Simulation summary

According to DFT-r2SCAN, trigonal PbCdZn₂Se₄ in P3m1, No. 156 has an electron band mass of 0.75 m_e. At the DFT (LDA) level, monoclinic Ga₂SeS in P2₁/m, No. 11 shows an electron band mass of 0.14 m_e. According to rVV10, monoclinic C₁₂H₆Te₆ in C2/c, No. 15 (remark: doubtful) has an electron band mass of 1.35 m_e. According to DFT-r2SCAN, rhombohedral NaLi₂Rh₃S₆ in R-3, No. 148 (ε_[0001] = +1.6%, uniaxial) (remark: doubtful) has an electron band mass of 0.61 m_e. According to r²SCAN+D3(BJ), C18H8O4 in P21/c has an electron band mass of 1.71 m_e. At the DFT-PBEsol level, trigonal Cd₂Pb₂SSe₃ in P3m1, No. 156 shows an electron band mass of 0.26 m_e. According to DFT (LDA), a two-dimensional structure of ScSbSe₃ has an electron band mass of 0.18 m_e. At the rVV10 level, Ge2S3Se in Cm shows an electron band mass of 0.55 m_e. According to DFT-r2SCAN, tetragonal Li₅PTe in P4/mmm, No. 123 has an electron band mass of 0.41 m_e. At the r²SCAN+D3(BJ) level, orthorhombic GeSSe in Ima2, No. 46 (at the lattice parameters of SiSSe) shows an electron band mass of 0.56 m_e. At the DFT-PBEsol level, monoclinic Pb₅ZnSe₆ in C2/m, No. 12 (remark: doubtful) shows an electron band mass of 0.23 m_e. According to r²SCAN+D3(BJ), Nb2O5 in P-1 (at 12 GPa) has an electron band mass of 1.35 m_e. Measurements on Nb2O5 (phase not stated) at ambient pressure find an electron mass of 3 m_e (density-of-states). At the DFT-PBEsol level, FrKLuAgCl6 in F-43m shows an electron band mass of 0.33 m_e. At the N12 level, orthorhombic Ti₂SiGeO₈ in Pmma, No. 51 shows an electron band mass of 0.85 m_e. According to DFT-PBEsol, tetragonal CsHI₂ in I4/mcm, No. 140 (uniaxial strain ∥ [100]: -1.5%, transverse dimensions constant) has an electron band mass of 0.71 m_e. According to HSE06+D3(BJ), trigonal Ga₃Se₂S in P3m1, No. 156 has an electron band mass of 0.43 m_e.